## SiO2(101) surface in the α-cristobalite phase with a silanol number of 4.9 OH/nm² (single silanols), etch step (*O)3SiF + H2(g) → (*O)2SiHF + *OH (H2 breaking the Si-O back bond), 1.63 nm² cell
HSE06-D3(BJ)//r²SCAN+rVV10 results
remark: not checked against measurements
reactant adsorption energy (negative if bound): -0.08 eV
reaction energy from separated reactants to product: 1.36 eV
ΔEr for the best of the sites examined (separated reactants to product): 0.93 eV

## Si(111), with one H on each top Si atom, etch step (*Si)3SiH + Br2(g) → (*Si)2SiHBr + *SiBr (Br2 breaking the Si-Si back bond), 1.15 nm² cell
HSE06-D3(BJ)//r²SCAN+rVV10 with a ωB97M-V cluster correction results
remark: not checked against measurements
adsorption energy before reaction (negative if bound): -0.18 eV